Crystal	Space group	System	Theory	Calculated E_gap [eV]	expt.
CuIr3	Pm-3m	-	PBEsol	0.00	-
GaBP2	No. 156	+3% biaxial strain in the (0001) plane, other dimensions held	PBE	0.59	-
Al2AsSb	No. 115	at 3 GPa	PBEsol	0.61	-
GaNi2Ti	No. 225	on the lattice of TiNi2Sn	revTPSS	0.00	-
Li8SeO3	No. 221	-	LAK	3.75	-
Al2GaP3	No. 119	-	GW (G0W0@PBEsol)	2.22	-
2H-Ge	-	-	PBEsol+SOC	0.00	-
Al3P2Sb	No. 156	-	HSE06@PBE	0.80	-
ZnO	F-43m	-	B3LYP	2.45	band gap = 3.27 eV (zinc blende)
rock-salt BaTe	Fm-3m	-	revPBE	1.64	-
rutile SnO2	No. 136	-4.5% biaxial strain in the (001) plane	GW (G0W0@PBE)	2.84	unstrained SnO2 (rutile, P42/mnm): band gap = 3.5 eV
SnSi3	R3m	-	HSE06@PBE	0.63	-
delta-HfN	-	+3% biaxial strain in the (001) plane, other dimensions held	PBEsol	0.00	unstrained HfN (Fm-3m): band gap = 0 eV (a metal, no gap)
α-GeTe	-	-2% uniaxial strain along [1-100]	PBEsol0	1.09	unstrained GeTe (R3m): optical gap = 0.5 eV
RuZrN	No. 129	-	HSEsol	0.00	-
SnGe4C	No. 119	-	LAK	0.00	-